{"formula": "LaGaTeO6 (10-10) surface", "sg": "P-31c", "case": "outermost layer Ga (out of GaTe), subsurface half a layer of O, half a layer of O, Te (out of GaTe) and La2O4, from the bulk band edges", "xc": "r²SCAN", "ionization energy [eV]": 7.3}